{"compound": "Cs3SbAsI9", "space_group": "P3m1", "method": "GGA-PBE", "unit-cell parameter a [Å]": 8.552, "unit-cell edge length c [Å]": 10.48, "ρ_calc [g/cm^3]": 4.347, "nearest-neighbor distance averaged over all atoms [Å]": 3.186}
{"compound": "YbMg2SbBi", "space_group": "P3m1", "system": "ε_[0001] = -1.5%, uniaxial", "method": "GGA-PBE", "average electron effective mass [m_0]": 0.25}
{"compound": "Ga2O2Se", "space_group": "I4/mmm", "method": "DFT-LDA", "remark": "doubtful: the cell is unstable against strain in DFT", "elastic constant C11 [GPa]": 194.6, "elastic constant C12 [GPa]": 172.7, "elastic constant C13 [GPa]": 47.61, "elastic constant C33 [GPa]": 144.3, "elastic constant C44 [GPa]": -69.56}
{"compound": "GaBS2", "space_group": "P-6m2", "system": "(0001) biaxial strain, ε = +2.4%", "method": "HSE06@PBE", "theoretical band gap [eV]": 2.28}
{"compound": "Au3Cu3Sn2", "space_group": "Pmm2", "method": "GGA-PBEsol", "ΔE_f [eV atom⁻¹]": -0.03}
{"compound": "CuIn4", "space_group": "I4/mmm", "method": "PET-MAD-S 1.6 (machine-learned potential)", "remark": "doubtful: it relaxed to a cell whose proportions differ from the given one's by over 8%", "ΔE_f [eV atom⁻¹]": 0.04}
{"compound": "Ho6Co2In", "space_group": "Immm", "method": "GGA-PBE", "atomic volume [Å³/atom]": 24.8}
{"compound": "smithsonite (ZnCO3)", "space_group": "R-3c", "system": "ε_[0001] = -1.2%, uniaxial", "method": "PET-MAD-S 1.6 (machine-learned potential)", "ΔE vs. the undeformed cell [meV per atom]": 0.495, "longitudinal stress in uniaxial tension (+) or compression (−) [GPa]": -1.429}
{"compound": "Nb2Si3C5", "space_group": "R3m", "system": "[0001] axis strained by +2%, remaining dimensions unchanged", "method": "GGA-PBEsol", "nearest-neighbor distance averaged over all atoms [Å]": 1.951, "shortest C nearest-neighbour distance [Å]": 1.900, "longest center-to-vertex distance in the C coordination polyhedron [Å]": 2.188}
{"compound": "InAl5Sb6", "space_group": "C222", "method": "GGA-PBEsol", "theoretical band gap [eV]": 1.04}
{"compound": "InNaO", "space_group": "P4/mmm", "system": "-0.5% biaxial strain in the (001) plane", "method": "GGA-PBEsol", "out-of-plane strain ε_⊥ for the (001) orientation [%]": 0.103}
{"compound": "RuNiGeSi", "space_group": "Pm", "system": "(001) biaxial strain, ε = -3%", "method": "GGA-PBE", "D(E) averaged from about 0.2 eV below to about 0.2 eV above E_F [states/eV per atom]": 0.330, "ΔE vs. the undeformed cell [meV per atom]": 24.57, "average in-plane stress (tensile positive) [GPa]": -9.663}